Formula & Space group & Case & Method & Remark & Result \\
\hline
RbKPdC2 & P3m1 & - & TPSS & - & computed band gap 1.60 eV \\
SrCaRh3Zn & R3m & - & r²SCAN & - & volume 18.4 Å³/atom \\
Sn2PtSSe5 & P3m1 & - & r²SCAN+rVV10 & - & electron effective mass 0.35 m_e \\
AgAl3P2Te2 & P-4m2 & - & r²SCAN & - & formation energy -0.53 eV/atom \\
cesium tin tribromide (CsSnBr3) & I4/mcm & - & PBEsol0 & - & computed band gap 1.51 eV \\
Zr4PtCu & Cmmm & - & r²SCAN & - & density 8.745 g/cm³; mean distance to the nearest neighbour 2.875 Å; lattice constant a 4.639 Å; lattice constant b 11.01 Å; lattice constant c 4.637 Å; mean distance from the Pt site to its 12 nearest neighbours 3.011 Å \\
SrNi2As2 & P-3m1 & - & PET-OMat-S (machine-learned potential) & - & formation energy -0.56 eV/atom \\
CdZn5SSe5 & Pm & - & DD-r²SCANH & - & computed band gap 2.68 eV \\
Na2NiO2 & R-3m & on the lattice of Ag2NiO2 & rev-vdW-DF2 & - & density of states within about 0.2 eV of the Fermi level 0.536 states/eV per atom; spin polarisation near the Fermi level 84.90 %; largest spin moment on one atom 0.873 μB \\
Au2CrO2 & P-3m1 & - & r²SCAN+rVV10 & - & volume 12.9 Å³/atom \\
indium(III) antimonide (InSb) & I4/m & keeping the InBi lattice & HSE & doubtful & density of states within about 0.2 eV of the Fermi level 0.490 states/eV per atom \\
Ga3AlAs3Sb & R3m & +3.6% shear strain between [0001] and [1-100] & GGA-PBEsol & without LO-TO splitting & highest zone-center phonon 339 cm-1 \\
α-vanadia & Pmmn & shear strain of +1.5% between the [010] and [100] directions & HSE06+BSE & - & binding energy of the lowest direct exciton 1.208 eV; energy of the lowest bright exciton 2.983 eV \\
Pb2ZnS3 & C2/m & - & HSE & - & computed smallest direct gap 1.957 eV \\
Zr2TiS2Se4 & P3m1 & - & r²SCAN+rVV10 & without LO-TO splitting & highest zone-center phonon 332 cm-1 \\
In2Mg & I4/mcm & - & HSE & - & lowest optical phonon at the zone centre (negative if imaginary) 26.02 cm⁻¹ \\
CsAg2Br3 & Immm & - & r²SCAN+D3(BJ)-ATM+SOC & - & formation energy -1.12 eV/atom \\
Be4Si3CN8 & C2 & -3.6% uniaxial strain along [001] & r²SCAN+D3(BJ) & - & lowest optical phonon at the zone centre (negative if imaginary) 196.6 cm⁻¹; mean electronic relative permittivity 4.280; long-wavelength refractive index (mean over directions) 2.069 \\
MgPd5 & P-62m & - & r²SCAN+rVV10 & - & volume 14.9 Å³/atom \\
GaSF & R3m & at 8 GPa & r²SCAN+D3(BJ) & without LO-TO splitting & highest zone-center phonon 658 cm-1 \\
TiSiC2 & P-4m2 & [001] axis strained by +2%, remaining dimensions unchanged & evGW0@r²SCAN & - & computed band gap 0.93 eV \\
ErFe2Si2 & I4/mmm & - & PBEsol+SOC & doubtful & density of states within about 0.2 eV of the Fermi level 2.009 states/eV per atom \\
BiMoN3 & Cmcm & - & r²SCAN & - & lowest optical phonon at the zone centre (negative if imaginary) 18.99 cm⁻¹ \\
Ta3In & P4/mmm & +2.4% biaxial strain parallel to (100) & r²SCAN & - & lowest optical phonon at the zone centre (negative if imaginary) 100.7 cm⁻¹ \\